DFT results

- RbTe2O6 (P6_3mc): r²SCAN density 5.45 g/cm³, energy above competing phases 18 meV/atom, cohesive energy 3.74 eV/atom
- BaCaSi (P4/nmm): r²SCAN+rVV10 density 3.42 g/cm³, energy above competing phases -37 meV/atom, cohesive energy 3.64 eV/atom
- Lu6WO12 (P2_1/c): r²SCAN density 9.67 g/cm³, energy above competing phases 43 meV/atom, cohesive energy 7.13 eV/atom
- Ti4Os3 (I4/mmm): r²SCAN density 12.16 g/cm³, energy above competing phases 7 meV/atom, cohesive energy 6.86 eV/atom, states at Fermi level 0.47 per eV per atom
- AcCdPO (P4/nmm): r²SCAN density 7.54 g/cm³, energy above competing phases -84 meV/atom, cohesive energy 4.70 eV/atom
- ZrNH (P21/m): r²SCAN density 4.82 g/cm³, energy above competing phases 111 meV/atom, cohesive energy 5.48 eV/atom
- ScO2 (C2/m): r²SCAN density 4.04 g/cm³, energy above competing phases 77 meV/atom, cohesive energy 6.38 eV/atom
- hexagonal Li2O2: r²SCAN+rVV10 density 2.42 g/cm³, energy above competing phases -46 meV/atom, cohesive energy 3.80 eV/atom [experiment: density 2.297 g/cm³]
- HfZrRh2Sb2 (P-4m2): r²SCAN density 9.64 g/cm³, energy above competing phases 0 meV/atom, cohesive energy 5.77 eV/atom
- BaMg6Si2As2 (R-3m): r²SCAN density 3.11 g/cm³, energy above competing phases -1 meV/atom, cohesive energy 3.13 eV/atom
- ordered LuI2.5Cl0.5 (C2): r²SCAN density 3.91 g/cm³, cohesive energy 3.74 eV/atom
- RbAg2TaTe4 (Pna2_1): r²SCAN density 5.72 g/cm³, energy above competing phases -1 meV/atom, cohesive energy 3.47 eV/atom